Sr4Pd2Ag3 (C2/m, #12); r²SCAN; PDOS(E_F) of strontium 4d orbitals per eV per atom of Sr: 0.59; PDOS(E_F) of palladium 4d orbitals per eV per atom of Pd: 0.12; PDOS(E_F) of silver 4d orbitals per eV per atom of Ag: 0.043
SrZn2Al6 (P4/mmm, #123); r²SCAN; DOS at E_F: 0.43 per eV per atom
Mg2IrCu (P4/mmm); r²SCAN; nearest-neighbour Mg–Ir distance: 2.66 Å; nearest-neighbour Mg–Cu distance: 2.71 Å
CsPt(PO4)2 (R-3); r²SCAN; Pt magnetic moment: 0.23 Bohr magnetons